First-principles data

The (010) surface of Co2Pd2Pt in Cmcm was studied in DFT (r2SCAN), where its adsorption energy of O by r2SCAN equals 0.04 eV.
The (001) surface plane of monoclinic PdPt2Au2 in C2/m (slab: large) was studied in DFT (r2SCAN), where its adsorption energy of O by r2SCAN equals 2.60 eV, its adsorption energy of OOH by r2SCAN equals 4.27 eV and its adsorption energy of O less that of OOH by r2SCAN equals -1.67 eV.
Within DFT (r2SCAN), the (0001) surface plane of hexagonal Ta4PbC2PS2 in P-6m2 (slab: large) is found to have an adsorption energy of O by r2SCAN of 1.01 eV.
The (101) surface plane of tetragonal Fe4Pd4B in I4/mmm was studied in DFT (r2SCAN), where its adsorption energy of O by r2SCAN equals -0.55 eV.